{"formula": "Pt2AuCu", "sg": "P63/mmc", "case": "Zn at the Cu position, Zn doping level: 25%", "xc": "WC", "mean density of states in a window of roughly ±0.4 eV centred on EF [states/eV per atom]": 0.598}
{"formula": "RuPt12Pd3", "sg": "P4/mmm", "case": "Ga substituting for Pt (site 3 of 5), 1 in 24", "xc": "AM05", "mean density of states in a window of roughly ±0.4 eV centred on EF [states/eV per atom]": 1.375}
{"formula": "K2IrO4", "sg": "C2/m", "case": "neutral Ir vacancy, 28-atom cell", "xc": "r2SCAN+D3(BJ)-ATM", "mean density of states in a window of roughly ±0.4 eV centred on EF [states/eV per atom]": 0.353, "spin polarization around the Fermi energy [%]": 62.67, "net spin magnetic moment per cell [μB]": 0.982}
{"formula": "Y5HfN6", "sg": "C2/m", "xc": "HSE06", "mean density of states in a window of roughly ±0.4 eV centred on EF [states/eV per atom]": 0.110}
{"formula": "HfFe5", "sg": "F-43m", "case": "neutral Hf-site vacancy, 24-atom simulation cell", "xc": "PBEsol", "mean density of states in a window of roughly ±0.4 eV centred on EF [states/eV per atom]": 0.928, "spin polarization around the Fermi energy [%]": -5.06, "net spin magnetic moment per cell [μB]": 39.38, "largest single-site spin moment (m_max) [μB]": 2.840}
{"formula": "CaNiSi3", "sg": "I4mm", "case": "neutral Ni-on-Ca antisite, 25-atom cell", "xc": "PBEsol", "mean density of states in a window of roughly ±0.4 eV centred on EF [states/eV per atom]": 0.335}
{"formula": "SrCa3Mg", "sg": "Pm-3m", "case": "Li at the Mg position, 1 out of 6", "xc": "HSE06", "mean density of states in a window of roughly ±0.4 eV centred on EF [states/eV per atom]": 0.844}
{"formula": "RuNi7", "sg": "Fm-3m", "case": "Pt at the Ru position, 1 out of 4", "xc": "r2SCAN", "mean density of states in a window of roughly ±0.4 eV centred on EF [states/eV per atom]": 1.123, "spin polarization around the Fermi energy [%]": -64.86, "net spin magnetic moment per cell [μB]": 26.84, "largest single-site spin moment (m_max) [μB]": 1.475}
{"formula": "Ru5Co", "sg": "P-3m1", "case": "Cu at the Co position, Cu doping level: 12.5%", "xc": "r2SCAN", "mean density of states in a window of roughly ±0.4 eV centred on EF [states/eV per atom]": 0.843, "spin polarization around the Fermi energy [%]": -5.93, "net spin magnetic moment per cell [μB]": 11.9, "largest single-site spin moment (m_max) [μB]": 1.903}
{"formula": "SrLa3MgIn3", "sg": "R3m", "xc": "PBEsol", "mean density of states in a window of roughly ±0.4 eV centred on EF [states/eV per atom]": 0.779, "mixing enthalpy with respect to R-3m La4MgIn3 and R-3m Sr4MgIn3 [meV atom⁻¹]": 6.150}
{"formula": "Nb2WSi3C6", "sg": "P3m1", "xc": "SG4", "mean density of states in a window of roughly ±0.4 eV centred on EF [states/eV per atom]": 0.290}
{"formula": "Co5Ag3", "sg": "P1", "xc": "HSE06", "remark": "doubtful: the cells may be in different spin or electronic states, so their differences needn't come from the stated change", "mean density of states in a window of roughly ±0.4 eV centred on EF [states/eV per atom]": 0.290, "spin polarization around the Fermi energy [%]": -24.63, "largest single-site spin moment (m_max) [μB]": 2.216}